Simulation summary

[r2SCAN+rVV10 on rescaled rev-vdW-DF2 geometries] single As-for-Al substitution 4.3 Å under the mixed Al–Rh termination of RhAl(110) (remark: the same calculation in rev-vdW-DF2 missed its lab check on pure metals): substitutional impurity formation energy (μ_As set by gaseous AsH₃ minus 3/2 H₂, μ_Al by bulk solid Al) = 2.17 eV
[r2SCAN+rVV10 on rescaled rev-vdW-DF2 geometries] Pt-doped Rh(110) (one substitutional dopant, site 4.0 Å below the surface) (remark: the same calculation in rev-vdW-DF2 missed its lab check on pure metals): Pt-for-Rh substitution energy vs. solid platinum and rhodium = -0.05 eV, ΔE_seg (this site minus the equivalent site at 5.2 Å depth) = 0.00 eV
[RPBE on rescaled rev-vdW-DF2 geometries] one iodine atom incorporated on the molybdenum sublattice of Mo₃Si at 1.5 Å below the silicon-terminated (110) face, I relaxes off the site (remark: the same calculation in rev-vdW-DF2 missed its lab check on pure metals; metastable, as the impurity lies lower away from the site): I-for-Mo substitutional energy with μ(I) = E(HI, gas) − ½E(H₂, gas) and μ(Mo) = E(solid Mo) per atom = 2.24 eV, ΔE_seg (this site minus the equivalent site at 4.1 Å depth) = -3.41 eV
[r2SCAN+rVV10 on rescaled rev-vdW-DF2 geometries] Si-terminated NbSi₂(101̄2) slab with one C atom substituted for Si in its uppermost atomic plane, C relaxes off the site (remark: the same calculation in rev-vdW-DF2 missed its lab check on pure metals): formation energy of substitutional C at the Si site with respect to CH₄(g) − 2 H₂(g) and Si(s) = 3.19 eV, ΔE_seg (this site minus the equivalent site at 4.1 Å depth) = -1.36 eV
[RPBE on rescaled rev-vdW-DF2 geometries] RuAl(110) slab with one Cu atom substituted at the Ru site 2.1 Å below its Al/Ru-terminated surface (remark: the same calculation in rev-vdW-DF2 missed its lab check on pure metals): Cu-for-Ru substitution energy vs. solid copper and ruthenium = 0.19 eV, ΔE_seg (this site minus the equivalent site at 4.2 Å depth) = -0.14 eV
[RPBE on rescaled rev-vdW-DF2 geometries] Si in place of one Al atom in the top plane of the Al(111) surface (remark: the same calculation in rev-vdW-DF2 missed its lab check on pure metals): Si-for-Al substitution energy vs. solid silicon and aluminum = 0.38 eV, ΔE_seg (this site minus the equivalent site at 4.7 Å depth) = -0.10 eV
[BEEF-vdW on rescaled rev-vdW-DF2 geometries] Ga in place of one Si atom in the top plane of the Co/Si-terminated CoSi(100) surface (remark: the same calculation in rev-vdW-DF2 missed its lab check on pure metals; the clean slab may be magnetic): substitutional impurity formation energy (μ_Ga set by gaseous GaH₃ minus 3/2 H₂, μ_Si by bulk solid Si) = -1.08 eV
[BEEF-vdW on rescaled rev-vdW-DF2 geometries] W-doped Pt(111) (one substitutional dopant, site 4.6 Å below the surface) (remark: the same calculation in rev-vdW-DF2 missed its lab check on pure metals; run without spin, though it may be magnetic): W-for-Pt substitution energy vs. solid tungsten and platinum = -1.76 eV